Computed values

Q: What does PBEsol give for BiAsTe3 (P21/m, #11)?
A: The K_0 is 28 GPa.

Q: What does PET-OMAD-S (machine-learned potential) give for VWSb4 (Cm, #8)?
A: The K_0 is 110 GPa.

Task: estimate the optB88-vdW result for Rb4CsH5 (R-3m, #166).
Answer: K_0 16 GPa

Task: estimate the PBEsol result for Nb2VAu9 (P-3m1, #164).
Answer: K_0 167 GPa

Task: estimate the HSE06 result for CoNi2CuAl4 (Pmmm, #47).
Answer: K_0 164 GPa

Q: What does PBEsol give for Be2RuH6 (Fm-3m, #225)?
A: The K_0 is 115 GPa.

Q: What does PBEsol give for Sc2Mn2NiRh3 (Fmmm)?
A: The K_0 is 164 GPa.

Q: What does HSE06 give for TiY3N4 (Pm)?
A: The K_0 is 140 GPa.

Q: What does PET-OMAD-S+D3(BJ) (machine-learned potential) give for Ba6ZrSe8 (Fm-3m, #225)?
A: The K_0 is 39 GPa.

Q: What does PBEsol give for CdSb2 (Pna21, #33)?
A: The K_0 is 38 GPa.

Q: What does PBEsol give for SrIrSn (P4/nmm, #129)?
A: The K_0 is 60 GPa.

Q: What does PBEsol give for GaAlS2 (Pnma, #62)?
A: The K_0 is 38 GPa.

Task: estimate the PBEsol result for CsN3 (R-3m).
Answer: K_0 14 GPa
As measured, CsN3 (I4/mcm) has a bulk modulus of 18 GPa.

Q: What does Stillinger-Weber (force field) give for CdHg3TeSe3 (Cm)?
A: The K_0 is 49 GPa.

Task: estimate the SevenNet-0 (machine-learned potential) result for Mg5HgO6 (P-6m2, #187).
Answer: K_0 116 GPa

Task: estimate the PBEsol result for Rb2CaThS4 (P2/m).
Answer: K_0 41 GPa

Q: What does PBEsol give for Sc3YAl2N6 (P-3m1, #164)?
A: The K_0 is 213 GPa.

Task: estimate the MACE-MPA-0 (machine-learned potential) result for Ni2Ag2SnSb (P4mm, #99).
Answer: K_0 99 GPa

Q: What does WC give for gallium niobate (F-43m, #216)?
A: The K_0 is 87 GPa.

Task: estimate the SevenNet-l3i5 (machine-learned potential) result for Rh2AuZn3 (Cmmm, #65).
Answer: K_0 153 GPa

Task: estimate the PBEsol result for Co2Al2Ge (P-3m1, #164).
Answer: K_0 163 GPa

Task: estimate the PET-OMat-S (machine-learned potential) result for LiTaPtHg (F-43m, #216).
Answer: K_0 154 GPa

Task: estimate the PBEsol result for SrYO4 (Cm, #8).
Answer: K_0 84 GPa

Task: estimate the SevenNet-0 (machine-learned potential) result for TiNbMoAl (P4mm, #99).
Answer: K_0 157 GPa

Q: What does rVV10 give for TiZr2S2Se4 (C2/m)?
A: The K_0 is 37 GPa.

Q: What does PET-OMat-S (machine-learned potential) give for LaPtCu2 (R3m, #160)?
A: The K_0 is 80 GPa.

Q: What does PET-MAD-S 1.6 (machine-learned potential) give for WIr2In (P4/mmm, #123)?
A: The K_0 is 215 GPa.

Task: estimate the PET-MAD-S 1.6 (machine-learned potential) result for Al3In2As5 (Imm2).
Answer: K_0 63 GPa

Task: estimate the rVV10 result for Si2SeS3 (P21, #4).
Answer: K_0 19 GPa

Q: What does PBEsol give for YSc4 (I4/mmm, #139)?
A: The K_0 is 51 GPa.

Task: estimate the PET-MAD-S 1.6 (machine-learned potential) result for RbNaIn2Si2 (P4mm, #99).
Answer: K_0 23 GPa

Task: estimate the PET-OMAD-S (machine-learned potential) result for AgCuZnSiSe4 (I-4, #82).
Answer: K_0 66 GPa